Calculated properties

## Li2HAsS4 [P1], using the Li2HPS4 cell parameters
GAM results
harmonic average of the effective mass of holes over crystal directions: 1.679 mₑ

## AgGaOS [P21/c]
PBEsol results
unit cell dimension a: 9.062 Å
unit cell dimension b: 5.235 Å
c-axis lattice parameter: 6.003 Å
ρ_calc: 5.263 g/cc
average nearest-neighbor distance ⟨dNN⟩: 2.089 Å
β (conventional cell): 90.83 degrees

## FeRuBa2O6 [P4/mmm], ordering with P4/mmm symmetry, 67% of pairs unlike
r2SCAN results
near-Fermi-level density of states (DOS, window half-width ≈ 0.4 eV): 0.173 states/eV per atom
spin polarization near EF: 4.67 %
maximum local spin moment: 3.929 μB
energy relative to the Fm-3m ordering: 24.84 meV atom⁻¹

## AlB5N3P3 [Cm]
MS-B86bl results
near-Fermi-level density of states (DOS, window half-width ≈ 0.4 eV): 0.124 states/eV per atom

## Bi2AgSb [Pmmm]
BEEF-vdW results
formation enthalpy: 0.2 eV per atom

## Ni2CuGa [P4/mmm]
r2SCAN results
near-Fermi-level density of states (DOS, window half-width ≈ 0.2 eV): 0.291 states/eV per atom
Voigt–Reuss–Hill shear modulus: 80.48 GPa
E_Hill: 211.3 GPa
c11: 273.0 GPa
c12: 122.7 GPa
c13: 167.4 GPa

## ordered TaW0.8Mo0.2 [P4/mmm]
PET-MAD-S 1.6 (machine-learned potential) results
min. optical phonon freq. at Γ (imag. as negative): 40.38 1/cm

## Al12MoNb2 [Cm], ε = +1% along [010], all other strain components zero
r2SCAN results
near-Fermi-level density of states (DOS, window half-width ≈ 0.4 eV): 0.419 states/eV per atom
E_strained − E_unstrained: 1.030 meV atom⁻¹
uniaxial stress (tension positive): 2.162 GPa